Calculated properties

r2SCAN gives AlTc2Ti3 [P-3m1, No. 164] an area-weighted mean surface energy from the Wulff construction of 2.56 J/m^2, a percentage of total facet area from the dominant form in the equilibrium morphology of 23.7 %, a Wulff shape flatness of 1, an elongation of the equilibrium morphology of 1, an equilibrium morphology sphericity of 0.97 and a formation energy at a particle size of 5 nm of -0.302 eV atom⁻¹.